First-principles data

NH3-assisted hydrolysis of the Si–N bond in the SiCN cluster model Si(CH3)3-NHSiH3 in aqueous solution (3 additional explicit water molecules, 1 M etchant, associative mechanism) was studied in ωB97M-V/C-PCM//B3LYP-D4 (remark: this method missed its lab check; in ωB97M-V/SMD it lies below a neighboring minimum, so is no barrier from that side), where its ΔG‡ of the second TS (Si–N scission with H transfer, 25 °C) measured from the separated reactants equals 113.2 kJ mol⁻¹.

Within ωB97M-V/SMD//B3LYP-D4, the aqueous cleavage of the Ge-Ge bond of GeH2(GeH3)-GeH3 (a cluster model of germanium) by HF2⁻ (4 further explicit waters, etchant at 1 mol/L, direct path with no adduct) (remark: this method missed its lab check; the vibrations don't confirm a saddle) is found to have a ΔG‡(TS2, H transfer) measured from the separated reactants at 25 °C of 142.3 kJ mol⁻¹.

Within ωB97M-V/SMD//B3LYP-D4, the aqueous cleavage of the Si-N bond of Si(SiH3)3-NHSiH3 (a cluster model of silicon-rich nitride) by HF2⁻ (3 further explicit waters, etchant at 1 mol/L, associative path) (remark: this method missed its lab check; no saddle was found, so a constrained structure stands in for it) is found to have a relative free energy of TS2 at 25 °C (Si-N cleavage, separated reactants taken as zero) of 6.6 kJ mol⁻¹.

the aqueous cleavage of the Y-O bond of YCl2(H2O)-OY(OH)2(H2O) (a cluster model of Y2O3) by HF with H3O⁺ (3 further explicit waters, etchant at 1 mol/L, its parts already together, a path on which the metal first binds the new group) was studied in ωB97M-V/C-PCM//B3LYP-D4 (remark: this method missed its lab check; includes the metal's uptake of water; the metal may hold too few waters; forms with a further bridge, which can be much lower, were left out), where its relative free energy of TS2 at 25 °C (Y-O cleavage, separated reactants taken as zero) equals -262.6 kJ mol⁻¹ and its free energy of the product complex with respect to the isolated reactants at 25 °C equals -289.6 kJ mol⁻¹.

Within DLPNO-CCSD(T)/CBS//B3LYP-D4 plus ωB97M-V/SMD solvation, the aqueous cleavage of the Si-H bond of SiH(CH3)2-H (a cluster model of hydrogen-rich SiC or SiCO) by F⁻ (3 additional explicit water molecules, 1 M etchant, associative mechanism) (remark: this method missed its lab check; in ωB97M-V/SMD it lies below a neighboring minimum, so is no barrier from that side) is found to have a relative free energy of TS2 at 25 °C (Si-H cleavage, separated reactants taken as zero) of 101.2 kJ mol⁻¹.

OH⁻ attack on SiH(SiH3)2-H (a cluster representing silicon) with Si–H cleavage in water (2 additional explicit water molecules, 1 M etchant, associative mechanism) was studied in LC-ωPBE-D3(BJ)/SMD//B3LYP-D4 (remark: this method missed its lab check; no saddle was found, so a constrained structure stands in for it), where its relative free energy of TS2 at 25 °C (Si-H cleavage, separated reactants taken as zero) equals 58.3 kJ mol⁻¹.

Within ωB97M-V/C-PCM//B3LYP-D4, hydrolysis of the Si–O bond in the SiO2 cluster model SiF3-OSi(OH)3 by H2O in aqueous solution (6 additional explicit water molecules, pure water, associative mechanism) (remark: this method missed its lab check; in ωB97M-V/SMD it lies below a neighboring minimum, so is no barrier from that side) is found to have a ΔG‡(TS2, H transfer) measured from the separated reactants at 25 °C of 2.0 kJ mol⁻¹.

the aqueous cleavage of the Ge-Ge bond of GeH(GeH3)(OH)-GeH3 (a cluster model of germanium) by F⁻ with NH4⁺ (3 further explicit waters, etchant at 1 mol/L, its parts already together, direct path with no adduct) was studied in r2SCAN-D4/SMD//B3LYP-D4 (remark: this method missed its lab check; no saddle was found, so a constrained structure stands in for it), where its ΔG‡(TS2) with respect to the separated reactants for Ge–O bond formation at 25 °C equals 117.1 kJ mol⁻¹.

H3PO4-assisted hydrolysis of the Si–N bond in the silicon nitride cluster model Si(OH)3-NHSi(NH2)3 in aqueous solution (3 additional explicit water molecules, 1 M etchant, associative mechanism) was studied in PBE0-D3(BJ)/SMD//B3LYP-D4 (remark: this method missed its lab check; in ωB97M-V/SMD it lies below a neighboring minimum, so is no barrier from that side), where its ΔG‡(TS2, H transfer) measured from the separated reactants at 25 °C equals 28.5 kJ mol⁻¹.

Within ωB97M-V/SMD//B3LYP-D4, the aqueous oxidation of the Cd-Te bond of Cd(OH)(H2O)2-TeH (a cluster model of CdTe) by Br2 (3 further explicit waters, etchant at 1 mol/L, multistep oxidation) (remark: this method missed its lab check; no saddle was found, so a constrained structure stands in for it; in ωB97M-V/SMD it lies below a neighboring minimum, so is no barrier from that side; a structure keeps a stray imaginary mode; includes the metal's uptake of water; the metal may hold too few waters) is found to have a ΔG‡ of TS2 (Br–Br scission, 25 °C) measured from the separated reactants of -87.2 kJ mol⁻¹.

Within r2SCAN-D4/SMD//B3LYP-D4, the aqueous cleavage of the Ge-O bond of Ge(OH)3-OGe(OH)3 (a cluster model of GeO2) by F⁻ (no further explicit waters, etchant at 1 mol/L, associative path) (remark: this method missed its lab check; the vibrations don't confirm a saddle; with so few waters the separated reactants lie too high, so the etchant seems too reactive) is found to have a relative free energy of TS2 at 25 °C (Ge-O cleavage, separated reactants taken as zero) of -32.4 kJ mol⁻¹.

Within r2SCAN-D4/SMD//B3LYP-D4, the wet-etch step in which aqueous HF2⁻ breaks the Ge-O bond of the GeO2 cluster model Ge(OGeH3)2(OH)-OGeH3 (3 additional explicit water molecules, 1 M etchant, associative mechanism) (remark: this method missed its lab check; the vibrations don't confirm a saddle) is found to have a ΔG‡(TS2, H transfer) measured from the separated reactants at 25 °C of 7.8 kJ mol⁻¹.

the aqueous cleavage of the Si-O bond of Si(OSiH3)(OH)2-OH (a cluster model of SiO2) by water (3 further explicit waters, in pure water, associative path) was studied in r2SCAN-D4/SMD//B3LYP-D4 (remark: this method missed its lab check; in ωB97M-V/SMD it lies below a neighboring minimum, so is no barrier from that side), where its relative Gibbs energy of TS2 (2 H transfers, 25 °C, separated reactants = 0) equals 64.6 kJ mol⁻¹ and its free energy of the third transition state (2 hydrogen transfers) relative to the isolated reactants at 25 °C equals 66.1 kJ mol⁻¹.

Within r2SCAN-D4/SMD//B3LYP-D4, aqueous Si-Si bond cleavage of SiH2-Si by HF2⁻ plus NH4⁺, ten-atom silicon cage capped with H, edge site, as on the (100) face (cluster model) (3 extra explicit H2O, [preassociated etchant] = 1 M, associative mechanism) (remark: this method missed its lab check; no saddle was found, so a constrained structure stands in for it) is found to have a ΔG‡ of TS2 (Si–Si scission, 25 °C) measured from the separated reactants of 108.0 kJ mol⁻¹.

the aqueous cleavage of the Si-H bond of Si(OH)3-H by acid hydrolysis with H3O⁺ (3 further explicit waters, etchant at 1 mol/L, associative path) was studied in LC-ωPBE-D3(BJ)/SMD//B3LYP-D4 (remark: this method missed its lab check; in ωB97M-V/SMD it lies below a neighboring minimum, so is no barrier from that side; a structure keeps a stray imaginary mode; probably too high, as the hydronium must stay beside the bond), where its ΔG‡(TS2, H transfer) measured from the separated reactants at 25 °C equals 65.2 kJ mol⁻¹.

Within DLPNO-CCSD(T)/CBS//B3LYP-D4 plus ωB97M-V/SMD solvation, the HF-assisted hydrolysis of the Si-O bond of Si(OH)3-OH in aqueous solution (3 additional explicit water molecules, 1 M etchant, associative mechanism) (remark: this method missed its lab check; in ωB97M-V/SMD it lies below a neighboring minimum, so is no barrier from that side) is found to have a ΔG‡(TS2, H transfer) measured from the separated reactants at 25 °C of 83.4 kJ mol⁻¹, a Gibbs free energy change at 25 °C from the isolated reactants to the third transition state (transfer of hydrogen) of 82.1 kJ mol⁻¹ and a free-energy change at 25 °C on going from the separated reactants to the fourth transition state (in which Si–O breaks and H is transferred) of 67.8 kJ mol⁻¹.